{"formula": "encounter complex of the gas-phase protolysis MoOF4 + (CH3)2NNH2 → MoO(CH3N(CH3)NH)F3 + HF", "case": "spin-zero state", "xc": "ωB97X-D3(BJ)", "H-F internuclear distance for the bond formed in going from reactants to products [Å]": 2.11, "MBO(H–F) for the bond formed during the reaction": 0.00}
{"formula": "transition state for the gas-phase protolysis reaction WF6 + CH3SH → W(CH3S)F5 + HF", "case": "S = 0 pathway", "xc": "ωB97X-D3(BJ)", "length of the forming H–F bond [Å]": 1.13, "Mayer bond order between the bond-forming H and F atoms": 0.47}
{"formula": "the reactant complex of the gas-phase protolysis RuOF4 + HCOOH → RuO(HCOO)F3 + HF", "case": "singlet", "xc": "ωB97X-D3(BJ)", "H-F internuclear distance for the bond formed in going from reactants to products [Å]": 1.52, "MBO(H–F) for the bond formed during the reaction": 0.16}
{"formula": "transition state for the gas-phase protolysis reaction RuOF4 + H2O2 → RuO(OOH)F3 + HF", "case": "S = 0 pathway", "xc": "ωB97X-D3(BJ)", "length of the forming H–F bond [Å]": 1.21, "Mayer bond order between the bond-forming H and F atoms": 0.41}